First-principles data

We ran HISS+SOC on Mo substituting for Ir in IrAl3 [P63/mmc] (25% Mo) and found that its density of electronic states g(E) within roughly 0.4 eV on either side of the Fermi level is 0.169 states/eV per atom.
When a neutral Ti-on-Hf antisite in HfTiNi2Cu2In2 [P-4m2] (32-atom cell) is calculated with OFR2, the density of electronic states g(E) within roughly 0.4 eV on either side of the Fermi level is 0.503 states/eV per atom.
When Sc7Te [Cmcm] is calculated with r2SCAN, the density of electronic states g(E) within roughly 0.4 eV on either side of the Fermi level is 1.202 states/eV per atom.
When CaNiSnGe2 [Fmm2] is calculated with PBEsol, the volume is 19.7 Å3/atom.
We ran SevenNet-l3i5 (machine-learned potential) on K2MoO2S2 [C2/c] and found that its volume is 24.9 Å3/atom.
When Bi_Te (site 1 of 2) in SnPtS3Te [Cm] (substitution level 1/4) is calculated with HSE06+D3(BJ), the density of electronic states g(E) within roughly 0.4 eV on either side of the Fermi level is 0.114 states/eV per atom.
When ullmannite-type IrBiSe is calculated with PBEsol, the optical transition energy (median) is 2.466 eV.
When Be_Te in TeO3 [R-3c] (substitution level 1/8) is calculated with r²SCAN+D3(BJ) (remark: doubtful: it includes the strain energy of another functional's geometry), the substitution energy is 4.92 eV.
When Ba2SrFe2PbO9 [P-3m1] is calculated with r2SCAN, the magnetic moment per atom is 0.53 μB/atom.
We ran r2SCAN on a (100)-cut slab of Y3Sc7 (~8 Å slab cut parallel to the {110} planes of the cubic parent structure) and found that its density of electronic states g(E) within roughly 0.2 eV on either side of the Fermi level is 1.835 states/eV per atom.
When Ag_Ni in infinite-layer LaNiO2 (substitution level 1/8) is calculated with PBEsol (remark: doubtful), the density of electronic states g(E) within roughly 0.4 eV on either side of the Fermi level is 0.250 states/eV per atom, the spin polarization near the Fermi level is 2.60 %, the total magnetization of the cell is 0.280 μ_B and the highest spin magnetic moment among all atomic sites is 0.684 μ_B.
When IrIn3(110) surface [Pnma] (5.5 Å thin film) is calculated with r²SCAN+SOC, the density of electronic states g(E) within roughly 0.2 eV on either side of the Fermi level is 0.379 states/eV per atom.
When Ir3Ni7 [C2/m] is calculated with SevenNet-l3i5 (machine-learned potential), the isotropic shear modulus μ (Hill approximation) is 97.15 GPa, the Hill Young's modulus EH is 258.6 GPa, the Hill-averaged Poisson ratio is 0.331, the isotropic aggregate VP is 5.280 km/s, the polycrystalline shear wave velocity is 2.654 km/s and the elastic-constant Debye temperature TD is 388.3 K.
When Ti substituting for V (site 1 of 2) in TaV3Mo4 [Pmmm] (1 in 12) is calculated with r2SCAN, the lattice constant a is 3.117 Å, the lattice parameter b is 4.417 Å, the lattice parameter c is 8.717 Å, the doped-site bond distance d_avg, averaged over the 8 nearest neighbours is 2.688 Å and the per-atom volume change ΔV/V0 is 0.554 %.
We ran r²SCAN+rVV10+SOC on ordered Ba0.5Ca0.5S(11-20) surface [P63/mmc] (6.2 Å thin film) and found that its valence band maximum below the vacuum level is 3.94 eV.
We ran MACE-MPA-0 (machine-learned potential) on Sr3PdAl3Ge2 [P-62m] and found that its isotropic shear modulus μ (Hill approximation) is 26.30 GPa, its Hill Young's modulus EH is 66.95 GPa, its elastic stiffness coefficient c11 is 64.66 GPa, its elastic stiffness coefficient c12 is 35.18 GPa, its elastic stiffness coefficient c13 is 35.02 GPa and its elastic stiffness coefficient c33 is 115.3 GPa.
We ran rMS-RPBEl on a neutral Al vacancy in Ba2AlTe4 [P21/m] (28-atom cell) (remark: doubtful) and found that its density of electronic states g(E) within roughly 0.4 eV on either side of the Fermi level is 0.659 states/eV per atom.
We ran MACE-MPA-0+D3(BJ) (machine-learned potential) on HfSHBr [R3m] and found that its minimum optical phonon frequency ω_min at the Γ point (imaginary modes negative) is 128.2 cm-1.
When KPbF2Br [Cmcm] is calculated with r2SCAN, the heat of formation is -2.39 eV/atom.
When an ultrathin sheet of LaH2Cl [R-3m] (3 layers thick) is calculated with TASK, the electron band mass is 1.76 m0.
We ran r2SCAN on ZnCdHgO3 [C2/m] and found that its heat of formation is -1.03 eV/atom.
When Y2AlFeI2 [Cm] is calculated with SevenNet-0 (machine-learned potential) (remark: doubtful: it includes the strain energy of another functional's geometry), the alloy formation enthalpy from the P-3m1 parent compounds YAlI and YFeI is 4.994 meV per atom.
When Nb4Co2Ag [Cmmm] is calculated with SOGGA11, the volume is 15.7 Å3/atom.
We ran r2SCAN on a neutral Hf vacancy (site 3 of 3) in Hf3TaNb3C7 [Cm] (42-atom cell) and found that its density of electronic states g(E) within roughly 0.4 eV on either side of the Fermi level is 0.242 states/eV per atom.
We ran PBEsol on the (11-20) surface of Hf3RhS6 [R-3] (6.1 Å film) and found that its density of electronic states g(E) within roughly 0.2 eV on either side of the Fermi level is 0.341 states/eV per atom.
We ran HISS on the (001) surface of CuBiO3 [P21/c] (4.2 Å film) and found that its valence band maximum below the vacuum level is 7.10 eV.
When In5GaP2As4 [P3m1] is calculated with LC-ωPBE, the calculated maximum bandgap in the neighbourhood of the Fermi energy is 4.760 eV and the calculated ε(lowest unoccupied) − ε(highest occupied) is 4.760 eV.
We ran AM05 on the (110) surface of ScPd5Zn4 [P4/mmm] (9.0 Å film) and found that its density of electronic states g(E) within roughly 0.2 eV on either side of the Fermi level is 0.344 states/eV per atom.
When La2AsTe(110) surface [P4/mmm] (9.4 Å thin film) is calculated with r2SCAN, the surface energy is 0.49 J m⁻².
When K3Ag2AuAs2 [C2/m] is calculated with PBEsol, the bulk modulus is 27 GPa.
We ran LAK on a neutral Ru vacancy (site 2 of 2) in Ti6Ru7Al16 [Fm-3m] (29-atom cell, from the pure elements) (remark: doubtful: it includes the strain energy of another functional's geometry) and found that its energy of formation is 2.24 eV.
When a (001) film of GeO2 (about 10 Å thick, with Te for the outermost O) is calculated with SCAN+rVV10, the valence band maximum below the vacuum level is 5.72 eV.